Computed values

Compound & Case & Functional & Remark & Result \\
\hline
isolated neutral Ga–Xe diatomic system & lowest-energy electronic solution found, classical scattering integral over the repulsive part of the pair potential, energy as E$_{CM}$ & scalar-relativistic LDA & not checked against measurements & MTCS at 100 eV 4.83 Å²; MTCS at 300 eV 2.98 Å²; MTCS at 1000 eV 1.66 Å²; MTCS at 3000 eV 0.870 Å² \\
unmodified copper (111) & ordered monolayer of the amine C4H11N (R-NH2 → RNH2*, R = butyl), 4.55 molecules/nm², 1 per cell & optB88-vdW on rev-vdW-DF2 geometries & not checked against measurements; noisy by about 0.05 eV & Φ$_{bare}$ 5.10 eV \\
β-gallium(III) oxide & F-for-O substitution, orientation-averaged, 1×10²⁰ cm⁻³ defects in the +1 charge state, three-coordinate oxygen site bonded to two octahedral gallium atoms, without scattering by free carriers & HSE06 (partly with r2SCAN force constants) + T-matrix and Boltzmann transport & the same calculation in r2SCAN missed its lab check on dopants that give free carriers; the defect's scattering is probably a little low & lattice thermal conductivity κ$_{L}$ at 200 K 25.0 W/m·K; lattice thermal conductivity κ$_{L}$ at 400 K 11.2 W/m·K; lattice thermal conductivity κ$_{L}$ at 600 K 7.34 W/m·K \\
O_i in a-In-Ga-Zn-O (In:Ga:Zn = 3:1:1) & peroxide when q = 0, with d(O–In) = 2.19, 2.25 Å for one O, d(O–Zn) = 2.05 Å and d(O–In) = 2.23 Å for the other & r2SCAN meta-GGA & a learned potential made the glass; not checked against measurements, and a related check on crystals missed; a single hole may be bound too weakly; one site in one model; includes a lasting rearrangement of the glass & (−1/−2) double acceptor level below the conduction band 0.78 eV; (−1/−2) double acceptor level above the valence band 0.35 eV \\